Computed values

rhombohedral Ba1 Ca1 I1 Sb1 (space group #166) was studied in HSE, where its calculated layer band gap equals 2.50 eV.

trigonal In2 Te4 V1 (space group #164) was studied in HSE, where its calculated layer band gap equals 1.35 eV.

Within HSE, hexagonal Se2 W1 (space group #194) is found to have a calculated layer band gap of 2.03 eV.

hexagonal At2 H1 La1 (space group #194) was studied in HSE, where its calculated layer band gap equals 3.81 eV.

Within r²SCAN+rVV10, La3P2 (space group P-3m1) is found to have a calculated layer band gap of 0.00 eV.

Within r²SCAN+rVV10, monoclinic Cr1 Se3 Sn1 (space group #11) is found to have a calculated layer band gap of 0.00 eV.

Within r²SCAN+rVV10, rhombohedral Ba2 Ir1 Ni2 (space group #166) is found to have a calculated layer band gap of 0.00 eV.

MnHfSe3 (space group Ama2) was studied in HSE, where its calculated layer band gap equals 1.70 eV.

monoclinic Cl1 In1 Te1 (space group #14) was studied in r²SCAN+rVV10, where its calculated layer band gap equals 2.36 eV, its calculated layer least direct gap equals 2.56 eV and its calculated layer band gap with spin-orbit coupling equals 2.24 eV.

Within HSE, monoclinic Br4 Ca1 Pb1 (space group #12) is found to have a calculated layer band gap of 4.25 eV.

Within r²SCAN+rVV10, monoclinic Cr1 Nb1 S1 Se4 (space group #11) is found to have a calculated layer band gap of 0.00 eV.

Within HSE, monoclinic Ru1 Se2 (space group #12) is found to have a calculated layer band gap of 1.68 eV.

Within HSE, MnTa2S6 (space group C2/m) is found to have a calculated layer band gap of 0.57 eV.

monoclinic C6H6BrClKNO3S (space group #14) was studied in HSE, where its calculated layer band gap equals 4.41 eV.

trigonal Br6 Li2 Te1 (space group #162) was studied in HSE, where its calculated layer band gap equals 3.32 eV.

orthorhombic O1 Pb1 (space group #39) was studied in r²SCAN+rVV10, where its calculated layer band gap equals 2.93 eV, its calculated layer least direct gap equals 2.98 eV and its calculated layer band gap with spin-orbit coupling equals 2.71 eV.

monoclinic As1 P3 (space group #8) was studied in HSE, where its calculated layer band gap equals 1.51 eV.

triclinic Br4 Na1 Se1 (space group #2) was studied in HSE, where its calculated layer band gap equals 1.27 eV.

triclinic C16H18Cu3N2O18P4 (space group #2) was studied in r²SCAN+rVV10, where its calculated layer band gap equals 1.62 eV.

Within r²SCAN+rVV10, monoclinic Al1 Br1 Po1 (space group #14) is found to have a calculated layer band gap of 3.03 eV and a calculated layer band gap with spin-orbit coupling of 2.49 eV.

Within HSE, triclinic C28H22Cd3O20P4 (space group #2) is found to have a calculated layer band gap of 4.58 eV.

rhombohedral Er1 Ge1 I2 Tm1 (space group #160) was studied in HSE (remark: 4f levels left out), where its calculated layer band gap equals 0.57 eV.

Within HSE, monoclinic S2 Te1 Zr1 (space group #11) is found to have a calculated layer band gap of 0.79 eV.

Within HSE, KCl5 (space group Cm) is found to have a calculated layer band gap of 4.20 eV.

Within r²SCAN+rVV10, TlAgICl (space group P3m1) is found to have a calculated layer band gap of 1.57 eV.

Within HSE, Mn2RhO6 (space group P-31m) is found to have a calculated layer band gap of 1.60 eV.

rhombohedral Ge1 Sb2 Te4 (space group #166) was studied in HSE, where its calculated layer band gap equals 1.05 eV.

Within r²SCAN+U+rVV10, triclinic Cr2 F12 Mg1 (space group #2) is found to have a calculated layer band gap of 0.83 eV and a calculated layer least direct gap within one spin of 0.84 eV.

monoclinic Ta2 Te6 W1 (space group #12) was studied in r²SCAN+rVV10, where its calculated layer band gap equals 0.00 eV.

Within HSE, Bi2WO4(TeO3)2 (space group C2/c) is found to have a calculated layer band gap of 4.20 eV.

monoclinic Se1 Te1 V1 (space group #12) was studied in r²SCAN+rVV10, where its calculated layer band gap equals 0.00 eV.

triclinic Ag1 F12 Ta2 (space group #2) was studied in HSE, where its calculated layer band gap equals 3.26 eV.